PBE0-D3(BJ) run on gas-phase reaction P(OEt)3 → P(OEt)2 + OEt (remark: not checked against measurements) finished: bond dissociation enthalpy, ΔH_298 = 362.1 kJ mol⁻¹, entropy of reaction at 298 K and 1 bar = 207 J/(mol K)
HSE06 hybrid DFT run on PdTl2 (I4/mcm), r2SCAN structure finished: (ρ₀λ)_a, constant mean free path = 13.7 ×10⁻¹⁶ Ω m², (ρ₀λ)_c, constant mean free path = 17.5 ×10⁻¹⁶ Ω m², ρλ product (constant mean free path, from the direction-averaged conductivity) = 14.8 ×10⁻¹⁶ Ω m²
ωB97M-V//ωB97X-D3(BJ) run on the gas-phase dissociation Ru(allyl)Br(CO)3⁻ (rearranged) → Ru(allyl)(CO)3⁻ + Br (remark: not checked against measurements) finished: energy of dissociation at 0 K = 2.13 eV
r2SCAN+rVV10 run on fluorinated α-Al2O3 (0001) surface with an F coverage of 15.3 nm⁻², ligand transfer F* + Hacac → acac* + HF, which hands acac to a top Al atom (originally bonded to 3 O and 3 F), 1.37 nm^2 surface supercell (remark: a surface atom is also pulled from its site; the product has a lower form) finished: zero-point contribution to the reaction energy with reactants and products both at infinite separation = -0.11 eV
r2SCAN on r2SCAN+rVV10 geometries run on bare Ru(0001), C atom (bonded to 3 H and C, and to Ru of the surface) of intact adsorbed acetylacetone (enol), coverage 0.99 per nm² finished: ground-state partial charge on C from Bader analysis = -0.08 e, C Bader charge (core-hole state, incl. hole charge) = -1.13 e, ΔN_Bader of the adsorbate (core-hole state minus ground state, overestimates charge transfer) = 0.66
HSE06//r2SCAN+rVV10 run on Si0.5Ge0.5(100)-(2×1), with one H on each dimer atom, after adsorbing 0.8 HCl per nm², 1.23 nm^2 surface supercell (remark: a rebuilt layer, which a real surface needn't reach; one random arrangement of the alloy; r2SCAN+rVV10 missed its lab check on level shifts) finished: vacuum level offset between the modified and unmodified surfaces (modified minus unmodified), referenced to the bulk-like region of the slab = 0.20 eV
transition-state theory on optB88-vdW//r2SCAN+rVV10 run on clean (110) facet of W, reaction Mo(NtBu)2(NMe2)2 → Mo(NtBu)(NMe2)2* + NtBu* (Mo(NtBu)2(NMe2)2 = bis(tert-butylimido)bis(dimethylamido)molybdenum) at a full inhibitor layer of butanal (bound by butanal → C4H7O* + ½ H2; 4.0 per nm²), 1.48 nm² supercell, gas pressure 10 Pa (remark: not checked against measurements; from a constrained structure, not a true saddle; its electronic state is in doubt; with estimated vibrations) finished: log10 of the rate constant from the adsorbed state in s⁻¹ at 250 °C = -54.5
ωB97M-V//PBE0-D3(BJ) run on gas-phase reaction NbF5(PMe3) → NbF5 + PMe3 (remark: not checked against measurements) finished: bond dissociation enthalpy, ΔH_298 = 107.7 kJ mol⁻¹, ΔG (298 K, 1 bar) = 66 kJ mol⁻¹, ΔG (500 K, 1 bar) = 35 kJ mol⁻¹, ΔG (700 K, 1 bar) = 5 kJ mol⁻¹
r2SCAN meta-GGA run on InGaZnO4 (P2/m), Ga on Zn's site next to a vacancy of In, Ga and Zn ordered in rows, charge -2, on the In site with 6 O at 2.15 to 2.21 Å, atom: O with 1 Zn at 1.88 Å and 2 In at 2.06 Å, 2.4 Å from the defect finished: ground-state q_Bader(O) = -1.26 e, defect-induced change in the Bader charge on oxygen = 0.02 e
r2SCAN meta-GGA run on oxygen-deficient tetragonal Hf0.5Zr0.5O2 (P42/nmc), 1.56% of O sites vacant with no charge compensation, no applied stress, one SQS realization with cell contents Hf16Zr16O63 (remark: the same calculation in r2SCAN+rVV10 missed its lab check; functionals disagree widely) finished: ⟨ε^S⟩, static relative permittivity = 78.0, smallest principal component of the clamped static dielectric tensor = 17.7, middle principal static relative permittivity at fixed strain = 107.2, highest principal static k value at fixed strain = 109.2
r2SCAN+rVV10 + harmonic transition-state theory on rescaled r2SCAN geometries and vibrations run on TaN (P-6m2, hexagonal), carbon interstitial migration, direction of highest diffusivity, parallel to the (001) plane, at equilibrium C replaces one N and pushes it off its site (remark: not checked against measurements; a lower path may have been missed; most of the impurity would be trapped at vacancies, so a measured diffusivity would be lower) finished: common logarithm of the diffusion constant in m² s⁻¹ at 100 °C = -42.3, common logarithm of the diffusion constant in m² s⁻¹ at 400 °C = -26.4, common logarithm of the diffusion constant in m² s⁻¹ at 800 °C = -19.1, Arrhenius activation energy Ea of diffusion at 400 °C = 2.64 eV, common logarithm of the diffusion frequency factor D₀ in m²/s at 400 °C = -6.7
r2SCAN+rVV10 run on (Ga, Sb) co-doped rutile TiO2 with 1 Ga and 1 Sb on Ti sites in 8 formula units, most stable configuration found, fully relaxed cell, orthorhombic Imm2 (remark: not checked against measurements) finished: mean bond distance around Ti = 1.952 Å, shortest Ti bond length = 1.861 Å, ECN of Ti = 5.9, max. Ti displacement from ideal site = 0.13 Å, mean bond distance around Sb = 1.978 Å, shortest Sb bond length = 1.974 Å
rev-vdW-DF2 run on Al(CH3CH(CH2)CH3)F2 adsorbed at the Al/Rh-terminated (110) face of RhAl finished: ΔZPE_ads = 0 eV, Bader charge on the adsorbate (net) = -0.35 e, adsorption-induced work function shift Δφ for a surface area of 1.01 nm² per adsorbate = -0.13 eV, wavenumber of the stiffest harmonic adsorbate mode = 3002 cm-1
rev-vdW-DF2 run on H-passivated 4H-SiC(0001) with one H per top-layer Si atom, band of the torsion of CH3 bonded to Si (2 modes per cell) at the reacting site after the step Si-H* + SiMe3(NMe2) → Si-SiMe3* + HNMe2, supercell cross-section 1.0 nm² (remark: not checked against measurements; the product may have lower forms; less sure, as it couples to atoms that were held) finished: IR band intensity per simulation cell (electric field along the surface normal) = 4.3 km/mol
r2SCAN meta-GGA run on polar orthorhombic (space group No. 29) ZrO2 with Si on 6.25% of cation sites, the dopants arranged to fill adjacent cation planes normal to c in turn, σ = 0, Zr30Si2O64 supercell (remark: not checked against measurements) finished: bulk modulus K (VRH) = 173 GPa, Hill average of the shear modulus, μH = 81 GPa
HSE06 hybrid DFT run on C (Fd-3m, cubic), substitutional sodium dopant, most stable configuration of each charge state (remark: the spin is unsure) finished: algebraically smallest eigenvalue of Pij, the elastic dipole tensor, in the -1 charge state with EF at the valence-band edge (positive if the crystal expands) = 28.4 eV, middle eigenvalue of the elastic dipole tensor, charge state -1, EF at the valence band maximum (positive for lattice expansion) = 31.9 eV, highest elastic dipole principal value for the defect with charge -1, Fermi level at the top of the valence band (expansion positive) = 32.7 eV
r2SCAN+rVV10 run on clean NiAl(110), Cl atom (in Cl3Ge; bonded to Ge) of reacted GeCl4 (split into Cl3Ge (on Al and Ni) and Cl (on Al and Ni)), θ = 1.08 nm⁻² (remark: other products may be lower) finished: internuclear distance of the chlorine-germanium bond = 2.16 Å, z coordinate relative to the highest non-hydrogen atom of the slab without adsorbate = 3.8 Å
HSE06 hybrid DFT run on B4 ZnO, oxygen divacancy, total spin moment of 0 μB in the +2 charge state and 1 μB in the +1 charge state (remark: one charge is never the lowest (negative U); such barriers missed their lab check, and real ones can be far lower) finished: hole capture barrier Eb (classical, CCD, initial charge state q = +1) = 0.20 eV
r2SCAN ΔSCF run on c-Si, substitutional germanium dopant neighboring the copper interstitial, charge +1, atom: Si with 3 Si at 2.35 to 2.39 Å, 1 Cu at 2.44 Å and 1 Ge at 2.44 Å, 2.4 Å from the defect (remark: such values missed their lab check; one k-point can split like atoms by about 0.3 eV; the frozen core may make Si's shifts 10 to 20% too large) finished: ΔEB(Si 2p) relative to the perfect crystal = 0.52 eV, initial-state term of ΔEB(Si 2p) (defective minus perfect crystal) = 0.58 eV, final-state contribution to the Si 2p core-level shift relative to the perfect crystal = -0.06 eV
r2SCAN-D4//ωB97X-D3(BJ) run on gas-phase reaction TaCl5 + HI → TaCl4I + HCl (remark: the same calculation in ωB97M-V missed its lab check on activation energies; the saddle lies below the separated products) finished: activation enthalpy ΔH‡ at 298 K for the singlet pathway from isolated reactants = 15.9 kJ mol⁻¹
scalar-relativistic CCSD(T) run on an isolated pair of neutral Rb atoms, lowest electronic state found, classical scattering by the repulsive part of the potential, by centre-of-mass energy (remark: not checked against measurements) finished: MTCS at 100 eV = 5.44 Å², MTCS at 300 eV = 3.11 Å², MTCS at 1000 eV = 1.56 Å², MTCS at 3000 eV = 0.815 Å²
r2SCAN meta-GGA run on wurtzite GaN containing 20.8 at.% boron relative to total cations, σ = 0, monodomain, single SQS configuration, Ga38B10N48 (remark: not checked against measurements) finished: piezoelectric coefficient e31 = -0.43 C/m2, piezoelectric coefficient e15 = -0.21 C/m2, e31,eff of a substrate-clamped thin film = -0.45 C/m2
LAK on r2SCAN geometries run on amorphous In-Ga oxide (In:Ga = 1:5), Ga atom (neighbours O at 1.90, 1.92, 1.93 and 2.06 Å; nearest metal Ga at 2.79 Å; 1.58 Å from the defect) at an O vacancy (charge +1; the missing O was bonded to 1 In and 2 Ga; nearest metals Ga at 1.6 Å, Ga at 1.7 Å, In at 2.6 Å, Ga at 3.3 Å and In at 3.7 Å) (remark: not checked against measurements; a learned potential made the glass; the isotropic part lacks core polarization; this form is never the stable one in HSE06) finished: Ga-69 isotropic HFCC = 708 MHz, ⁶⁹Ga principal hyperfine coupling (smallest in magnitude) = 679 MHz, gallium-69 principal hyperfine parameter A of intermediate magnitude = 679 MHz, largest-magnitude principal value of the ⁶⁹Ga hyperfine tensor = 765 MHz
DFT (PBEsol) run on La on Zr's site in a stack of orthorhombic Hf0.5Zr0.5O2 between W(001) electrodes with 6.0 more O per nm², 2.7 Å from the outer electrode plane, interface 1, nearest neighbours 7 O, 7.5×10¹³ per cm² (remark: one site in one model; includes a wider rearrangement of the stack; another form of the defect shifts it differently; only its sign was checked against measurements) finished: electron barrier shift (positive for an increase in effective work function) = -0.18 eV
HSE06-D3(BJ)//r2SCAN+rVV10 run on Cl-terminated (-111) surface of monoclinic HfO2 with 9.2 Cl atoms per nm², reaction Hf(CH3)4* → Hf vacancy + Hf(CH3)4(g) at a top Hf atom (originally bonded to 4 O and 3 Cl), 1.31 nm^2 surface supercell (remark: not checked against measurements; includes the strain of a crowded layer; may include a rearrangement of the surface) finished: energy to desorb the etch product = 1.68 eV
harmonic transition-state theory on RPBE//rev-vdW-DF2 run on decomposition of adsorbed SiICH3 to adsorbed CH3 and adsorbed SiI on the Mo(110) surface (remark: only an estimate, as no saddle converged; a reactant or product has no intact minimum) finished: log10 of the reverse rate constant in s⁻¹ at 300 °C, per site at unit coverages = 2.1
DFT (PBEsol) run on polar Pca2₁ phase of ZrO2 with 3.12 cat.% Ba and 6.25 cat.% Nb, no applied stress, one SQS realization with cell contents Zr29Nb2BaO64 (remark: not checked against measurements) finished: theoretical electronic band gap (counting any defect levels) = 2.92 eV
PBE0-D3(BJ)//ωB97X-D3(BJ) run on gas-phase HCl activation by RhCl(PF3)2 through oxidative addition to yield RhHCl2(PF3)2 (remark: the same calculation in ωB97M-V missed its lab check on activation energies) finished: activation enthalpy ΔH‡ at 298 K for the singlet pathway from isolated reactants = -21.8 kJ mol⁻¹
r2SCAN meta-GGA run on titanium-doped wurtzite Al0.67Sc0.33N (18.8% of the cation sites) with 6.25% compensating cation vacancies, σ = 0, monodomain, single SQS configuration, Al20Sc16Ti9N48 (remark: not checked against measurements) finished: piezoelectric coefficient e33 = 5.53 C/m2, piezoelectric coefficient e31 = -0.89 C/m2, piezoelectric coefficient e15 = -0.05 C/m2, e31,eff of a substrate-clamped thin film = -7.48 C/m2
HSE06 hybrid DFT run on AlSb (F-43m), interstitial As (remark: a lower state may be missing; this method missed its lab check) finished: maximum stable charge state = 1 e, lowest stable charge state = -1 e
HSE06 on r2SCAN geometries run on In-Ga-Zn oxide (amorphous, 1:3:2 metal atomic ratio), Ga atom (bonded to 4 O; 3.61 Å from the defect) at interstitial H (charge +1; as a hydroxyl; nearest metals Ga at 2.3 Å, Zn at 2.4 Å, Ga at 3.3 Å, Zn at 3.3 Å and Zn at 3.4 Å) (remark: such values missed their lab check; a learned potential made the glass) finished: ⁷¹Ga quadrupolar coupling constant C_Q = -18.5 MHz
r2SCAN+rVV10 run on W substituting for Zr in free-standing monolayer 1T-ZrSe2 (remark: a lower bound, as the guest's own compounds aren't counted; not checked against measurements) finished: neutral dopant formation energy in Zr-rich conditions with bcc W as the dopant reference = 4.51 eV, neutral dopant formation energy in Se-rich conditions with bcc W as the dopant reference = 0.02 eV